Computed values

Calculations on MoB in I41/amd (at 600 K) with r²SCAN yield a cutoff frequency for 50% of the phonon heat transport of 149 cm-1 and a cutoff frequency for 90% of the phonon heat transport of 208 cm-1. Calculations on Cr₃MoSe₈ in Pm (at 600 K) with r2SCAN+rVV10 yield a cutoff frequency for 50% of the phonon heat transport of 64 cm-1 and a cutoff frequency for 90% of the phonon heat transport of 111 cm-1. With r2SCAN+rVV10, we obtain for LiBaP in P6₃/mmc (at 300 K) a cutoff frequency for 50% of the phonon heat transport of 44 cm-1 and a cutoff frequency for 90% of the phonon heat transport of 166 cm-1. Calculations on BeGeN₂ in Pna2₁ (at 600 K) with r²SCAN yield a cutoff frequency for 50% of the phonon heat transport of 116 cm-1 and a cutoff frequency for 90% of the phonon heat transport of 239 cm-1. Calculations on Sr₂FeScO₅ in Cmc2₁ (at 300 K) with r2SCAN+U yield a cutoff frequency for 50% of the phonon heat transport of 66 cm-1 and a cutoff frequency for 90% of the phonon heat transport of 222 cm-1. With r²SCAN, we obtain for ZnTeO₄ in C2/c (at 600 K) a cutoff frequency for 50% of the phonon heat transport of 54 cm-1 and a cutoff frequency for 90% of the phonon heat transport of 230 cm-1. With r2SCAN+U, we obtain for Ba3CoRu2O9 in Cmcm (at 300 K) a cutoff frequency for 50% of the phonon heat transport of 57 cm-1 and a cutoff frequency for 90% of the phonon heat transport of 193 cm-1. Calculations on CuInSnSe₄ in I4̄ (at 300 K) with r2SCAN+rVV10 yield a cutoff frequency for 50% of the phonon heat transport of 32 cm-1 and a cutoff frequency for 90% of the phonon heat transport of 56 cm-1.